Calculated properties

When gaseous IrO2F (name: fluorodioxoiridium) is calculated with binary-encounter-Bethe (BEB) theory on Hartree-Fock orbitals with an ωB97M-V threshold (remark: not checked against measurements; its ionization threshold is unsure; Hartree-Fock's electronic state may differ from DFT's), the peak electron-impact TICS is 7.63 Å² and the incident electron energy at maximum ionization cross section is 104 eV.
We ran optB88-vdW//rev-vdW-DF2 on adsorbed CH2CHCHCH2 on Ir(211) (remark: the same calculation in rev-vdW-DF2 missed its lab check on binding energies) and found that its Gibbs adsorption energy within the harmonic approximation at 200 °C and 10 Pa is -1.89 eV, its Gibbs adsorption energy within the harmonic approximation at 300 °C and 10 Pa is -1.60 eV and its Gibbs adsorption energy within the harmonic approximation at 400 °C and 10 Pa is -1.32 eV.